First-principles data

Within r2SCAN shifted to the HSE06 gap, tetragonal Ba11Os4O24 (space group I41/a, no. 88) is found to have a refractive index at long wavelengths of 2.40, an electronic permittivity of 5.74, a refractive index at 589 nm of 2.34, a birefringence at long wavelengths of 0.051, a birefringence at 589 nm of 0.206 and an onset of direct absorption at 1 per μm of 1.35 eV.